Q: What does revPBE give for rhombohedral Hf2CN (R-3m) (+0.75% axial strain in the [0001] direction)?
A: The DOS near EF (about ±0.2 eV) is 0.224 states/eV per atom.